Simulation summary

Compound & Space group & System & Functional & Remark & Result \\
\hline
rubidium copper iodide Rb$_{3}$CuI$_{2}$ & Immm, no. 71 & +1.5% biaxial strain in the (001) plane & SG4 & - & lowest optical phonon at the zone centre (negative if imaginary) 34.40 cm⁻¹ \\
In4Ga3AlSb8 & P-4m2 & - & sX-LDA & - & calculated band gap 0.15 eV \\
PbSn2HgTe4 & P2/m & - & HSE06 hybrid DFT & - & density of states within about 0.4 eV of the Fermi level 0.254 states/eV per atom \\
PbSnSeS & Pmm2 & +3% biaxial strain in the (100) plane, other dimensions held & r²SCAN+rVV10+SOC & - & energy relative to the unstrained cell 14.53 meV/atom; mean in-plane stress, positive in tension 2.579 GPa \\
Al2 Li2 Se1 Te3 & C2, no. 5 & - & PET-OMAD-S (machine-learned potential) & - & shear modulus (Hill average) 13.22 GPa; Young's modulus (Hill average) 34.70 GPa; highest zone-centre vibration of the computed cell 354.3 cm⁻¹; energy of mixing from LiAlSe2 and LiAlTe2 in the I-42d structure 6.046 meV/atom; Poisson's ratio (Hill average) 0.313; longitudinal speed of sound in a polycrystal 3.494 km/s \\
L12 TaIr$_{3}$ & - & at 8 GPa & HISS & without LO-TO splitting & top optical phonon 208 cm-1 \\
rubidium tin mercury telluride Rb$_{2}$SnHg$_{2}$Te$_{4}$ & C2/m, no. 12 & - & GGA-PBEsol & - & volume 35.0 Å³/atom \\
C1 Si1 & P-6m2, no. 187 & -0.5% uniaxial strain along [11-20] & rev-vdW-DF2 & - & energy relative to the unstrained cell 0.510 meV/atom; uniaxial stress, positive in tension -2.343 GPa \\